First-principles data

Within ωB97M-V//r²SCAN+rVV10, the reaction O-H* + O-Hf(NMe2)3* → (O)2Hf(NMe2)2* + HNMe2 (later ligand exchange; following O-H* + Hf(NMe2)4 → O-Hf(NMe2)3* + HNMe2; the grafted Hf is bonded to two O of the surface) on hydroxylated monoclinic ZrO₂(1̄11) with 4.5 bridging OH/nm² (surface supercell of 1.33 nm²) (remark: not checked against measurements; may be largely strain) is found to have a reaction energy (to the separated products) of 1.37 eV, a reaction energy (to the adsorbed products, before desorption) of 0.26 eV and a desorption energy of the gaseous product of 1.11 eV. Within RPBE//rev-vdW-DF2, the reaction PF3* → PF2* + F* on Mo(110) (remark: not checked against measurements) is found to have a reaction energy (each species adsorbed separately) of -0.94 eV. The reaction O-H* + SiMe2Cl2 → O-SiMe2Cl* + HCl (SiMe2Cl2 = dichlorodimethylsilane) on amorphous SiO2 with 4.1 OH per nm² (1.45 nm² cell) was studied in ωB97M-V//r²SCAN+rVV10 with a CCSD(T) cluster correction (remark: not checked against measurements; one patch of a glass that a learned potential made; the reference surface relaxed to a lower form; the slab has a lower form), where its reaction energy (from the separated reactants to the adsorbed products) equals -0.69 eV, its reaction energy (from the separated reactants to the separated products) equals -0.45 eV and its desorption energy of the gaseous product equals 0.25 eV. dissociation of adsorbed SiBr₂I into SiBr₂* and I* on Si-terminated NbSi₂(101̄2) was studied in optB88-vdW//rev-vdW-DF2 (remark: not checked against measurements), where its reaction energy (each species adsorbed separately) equals -0.36 eV. Within rev-vdW-DF2//r²SCAN+rVV10, the reaction O-[C3H9Si]* + Hf(NMe2)4 → O-Hf(NMe2)3* + [C3H9Si]NMe2 (Hf(NMe2)4 = tetrakis(dimethylamido)hafnium) at a full inhibitor layer of (dimethylamino)trimethylsilane (bound by SiMe3(NMe2) + H* → SiC3H9* + C2H7N; 3.4 per nm²) on amorphous InGaZnO₄ with 6.9 OH/nm² (supercell area of 1.16 nm²) (remark: not checked against measurements; one patch of a glass that a learned potential made; the slab has a lower form) is found to have a reaction energy (from the separated reactants to the adsorbed products) of 1.59 eV and a reaction energy (from the separated reactants to the separated products) of 0.26 eV. The reaction Si-C + H2O → Si-OH + H-C of one molecule with one Si-C bond in hydrogenated amorphous silicon carbonitride (SiCN:H) with 21% H (modelled as Si46N32C26H28) (at one 1.92 Å bond picked for a low transition state, with the attacked Si bonded to 2 N and 2 C, and the leaving C to 1 H and 3 Si at angles of 84°, 111° and 113° to the bond) was studied in r²SCAN+rVV10 (remark: this method missed its lab check on reaction energies; the glass is a bond-switching model; this glass's gap and easiest reactions may be those of defects; counted from a lower form of the glass), where its reaction energy (from the free gas and the empty glass, negative if favourable) equals -1.72 eV. Within optB88-vdW//rev-vdW-DF2, the reaction Al(Me-amd)(CH3)* → Al(CH3)* + Me-amd* on Ru(0001) (Me-amd: N,N'-dimethylacetamidinate) (remark: this method puts whole depositions too far uphill) is found to have a reaction energy (each species adsorbed separately) of 0.15 eV. Within r²SCAN+rVV10//rev-vdW-DF2, the reaction Ru(C6H6)(chd)* → Ru(C6H6)* + chd* on Al-terminated RuAl(100) (chd: 1,3-cyclohexadiene) (remark: this method puts whole depositions too far uphill) is found to have a reaction energy (each species adsorbed separately) of -2.52 eV.